DFT results

According to DFT-PBEsol, the (001) surface of AuInTe2 [I-42m] (6.9 Å film) has an ionization potential of 5.7 eV.
At the DFT-HSE06 level, the (100) surface of Cu2GeSe2Te [Imm2] (4.0 Å film) (remark: doubtful: this k-mesh is coarse for a metal) shows an ionization potential of 5.3 eV.
According to DFT-r2SCAN, a (010)-oriented ordered Hg0.5Zn0.5S surface [Cm] (d_slab = 3.9 Å) has an ionization potential of 6.0 eV.
According to HSE12, an isolated sheet of ZnSn2O3 [Pmn2_1] (N = 2 layers) has an ionization potential of 5.5 eV.
At the DFT-r2SCAN level, a (11-20)-oriented Zn4HgS3Te2 surface [R3m] (d_slab = 6.1 Å) shows an ionization potential of 5.9 eV.
At the HISS level, a (10-10)-oriented Sn3Pb3S2Se4 surface [P-3m1] (d_slab = 10.9 Å) shows an ionization potential of 5.0 eV.
According to TASK, an isolated sheet of Ga2Se3 [C2/m] (1L) has an ionization potential of 5.5 eV.
According to DFT-HSE06, a (110)-oriented CsBr2 surface [I4/mmm] (d_slab = 6.9 Å) has an ionization potential of 6.3 eV.
At the DFT-HSE06 level, a (11-20) slab of ReCsCl6 (with a thickness of about 14 Å, orientation given in the ordered crystal's own axes) shows an ionization potential of 7.2 eV.
According to DFT-HSE06, a (11-20)-oriented GaZnAsS surface [R3m] (d_slab = 13.7 Å) has an ionization potential of 5.7 eV.
According to LDA+U, an isolated sheet of Pt3MnO8 has an ionization potential of 7.4 eV.
According to DFT-r2SCAN, a (110)-oriented HfRb4Te4 surface [I-42m] (d_slab = 15.7 Å) has an ionization potential of 4.3 eV.